First-principles data

With optB88-vdW//rev-vdW-DF2, we obtain for an adlayer of atomic Cl on Co/Si-terminated CoSi2(110) (1.21 nm² cell) (remark: not checked against measurements; lies above a mixture of thinner and denser layers in rev-vdW-DF2) a mean formation energy per adsorbate (12.4 per nm², against Cl2(g)) of -1.34 eV.

Calculations on interstitial O in cubic BAs in F-43m (neutral) with r2SCAN + T-matrix (remark: not checked against measurements; rough, as an atom is too loosely held to be harmonic) yield a resonant phonon-scattering frequency of 1.5 THz.

With PBEsol on r2SCAN+rVV10 geometries, we obtain for an m-ZrO2 (010) slab in vacuum (P21/c, 6 cation layers) (at -3% biaxial strain, bare) (remark: not checked against measurements) a surface energy (mean of both faces, relative to the equally strained crystal) of 1.33 J/m2, an energy relative to the bulk monoclinic (P21/c) phase without strain of 391.6 meV per cation, an energy of the equally strained crystal that it was cut from relative to the bulk monoclinic (P21/c) phase without strain of 41.8 meV per cation and a magnitude of the difference between its faces' vacuum levels of 0.00 eV.

With r2SCAN meta-GGA, we obtain for interstitial Ni in zinc blende gallium phosphide a Bader charge of the Ni atom (defect charge +1) of 0.19 e and a Bader charge of the Ni atom (defect charge 0) of 0.03 e.